{"formula": "wurtzite magnesium telluride", "case": "Ru_Mg, 1 in every 18 substituted", "xc": "r²SCAN+D3(BJ)", "cell spin magnetic moment [μ_B]": 2, "highest spin magnetic moment among all atomic sites [μ_B]": 1.415}
{"formula": "cadmium ferrite", "sg": "No. 141", "xc": "MS1", "computed max. energy gap near E_F [eV]": 1.050, "computed energy gap between occupied and unoccupied states [eV]": 1.050, "measured": "CdFe2O4 (Fd-3m): band gap = 2.3 eV (n-type electrode)"}